{"formula": "Ir", "sg": "Fm-3m", "case": "free-standing 1.73 nm thick (100) film, 9 atomic layers, 300 K, current along [001]", "xc": "RPBE on rescaled r²SCAN geometries", "remark": "not checked against measurements", "ballistic Landauer conductance per width [G₀/nm]": 36.7, "area-normalized ballistic conductance [×10¹⁵ S/m²]": 1.62, "ballistic conductance per unit area normalised by its bulk value": 0.808, "σ/σ_bulk in the constant relaxation time approximation with τ = τ_bulk": 0.655}
{"formula": "gas-phase reaction SiF3(NHEt) → SiF3(NH2) + C2H4", "xc": "ωB97M-V//PBE0-D3(BJ)", "remark": "not checked against measurements", "ΔrH(298 K) [kJ/mol]": 66.1, "reaction free energy at 298 K and 1 bar [kJ/mol]": 19, "reaction free energy at 500 K and 1 bar [kJ/mol]": -14, "reaction free energy at 700 K and 1 bar [kJ/mol]": -48}
{"formula": "amorphous Si2N2O surface model with NH2, OH and NH groups at respective areal densities of 1.7, 3.4 and 3.4 nm⁻²", "case": "(dimethylamino)trimethylsilane adsorbed, cell footprint 1.18 nm²", "xc": "r²SCAN+rVV10", "remark": "not checked against measurements; one patch of a glass that a learned potential made; the slab has a lower form", "molecular adsorption energy, E(surface + molecule) − E(surface) − E(molecule) [eV]": -0.81}
{"formula": "SiO2/4H-SiC structure (polar faces) after nitridation", "case": "C atom (bonded to 3 Si at 1.81 to 1.85 Å; 1.6 Å from the defect's centre; 0.9 Å into the 4H-SiC from the interface at the C face (000-1) of 4H-SiC) at interstitial H (charge -1; 0.7 Å into the amorphous SiO2 from the interface at the C face (000-1) of 4H-SiC) in a stack", "xc": "HSE06", "remark": "one small model of the interface; the H stays a proton, with its electrons on the stack's own atoms", "IAO partial charge on C in the ground state [e]": -1.17}